First-principles data

the reaction Ir(acac)3* → Ir(CH3C(O)CC(CH3)O)(acac)2* + H* on Ir(111) precovered with 3.7 CO per nm² (1.61 nm² cell, acac: acetylacetonate) was studied in harmonic transition-state theory on r²SCAN+rVV10//rev-vdW-DF2 (remark: the same calculation in rev-vdW-DF2 missed its lab check on clean surfaces' barriers; any barrier to entering the layer is left out; may be too fast, as any rise to the separated fragments isn't counted), where its base-10 logarithm of the reaction probability per incident gas molecule at 300 °C, if not blocked by the layer equals 0.0.
the reaction AlH3(N(CH3)3)* → AlH3* + N(CH3)3* on Al/Rh-terminated RhAl(110) precovered with 5.9 Cl per nm² (1.01 nm² cell) was studied in harmonic transition-state theory on RPBE//rev-vdW-DF2 (remark: the barrier may be too high, as the path starts above the reactants' lowest state; only an estimate, as no saddle converged; may be too fast, as any rise to the separated fragments isn't counted), where its base-10 logarithm of the reaction probability per incident gas molecule at 300 °C, if not blocked by the layer equals -0.7.